{"formula": "Ta2RuN3", "sg": "P-62m", "case": "(10-10) slab, slab thickness = 4.4 Å", "xc": "HSE12", "remark": "doubtful: it includes the strain energy of another functional's geometry", "γ_surf [J m-2]": 3.56}
{"formula": "Ba3Zn4Ge2", "sg": "C2/m", "case": "(010) slab, slab thickness = 6.6 Å", "xc": "HSE06", "remark": "doubtful: it includes the strain energy of another functional's geometry", "γ_surf [J m-2]": 0.69}
{"formula": "orthorhombic UB2C", "case": "(001) slab, slab thickness = 12.2 Å", "xc": "PBEsol", "γ_surf [J m-2]": 3.44}
{"formula": "MnRhAs", "sg": "P63mc", "case": "(11-20) slab, slab thickness = 8.1 Å", "xc": "HSE06", "remark": "doubtful: it includes the strain energy of another functional's geometry", "γ_surf [J m-2]": 1.12}
{"formula": "BaScAu", "sg": "P4/nmm", "case": "(101) slab, slab thickness = 12.1 Å", "xc": "HSE06", "remark": "doubtful: it includes the strain energy of another functional's geometry", "γ_surf [J m-2]": 0.73}
{"formula": "Pt5Al", "sg": "Cmmm", "case": "(010) slab, slab thickness = 5.8 Å", "xc": "HSE06", "remark": "doubtful: it includes the strain energy of another functional's geometry", "γ_surf [J m-2]": 1.79}
{"formula": "Au5Cu6Zn", "sg": "Immm", "case": "(001) slab, slab thickness = 11.8 Å", "xc": "PET-OMAD-S (machine-learned potential)", "γ_surf [J m-2]": 1.35}
{"formula": "MgZr2N", "sg": "R3m", "case": "(11-20) slab, slab thickness = 8.2 Å", "xc": "r2SCAN", "γ_surf [J m-2]": 1.69}
{"formula": "WTi3O8", "sg": "Immm", "case": "(010) slab, slab thickness = 9.8 Å", "xc": "HSE06", "remark": "doubtful: it includes the strain energy of another functional's geometry", "γ_surf [J m-2]": 0.77}
{"formula": "PtAg3", "sg": "I4/mmm", "case": "(100) slab, slab thickness = 6.1 Å", "xc": "PBEsol", "γ_surf [J m-2]": 1.39}
{"formula": "Mg6Pd2Zn", "sg": "P-3m1", "case": "(11-20) surface, 6.9 Å film", "xc": "HISS", "remark": "doubtful: it includes the strain energy of another functional's geometry", "γ_surf [J m-2]": 0.87}
{"formula": "2H-silver aluminium oxide", "case": "(10-10) slab, slab thickness = 10.0 Å", "xc": "PET-MAD-S 1.6 (machine-learned potential)", "γ_surf [J m-2]": 1.00}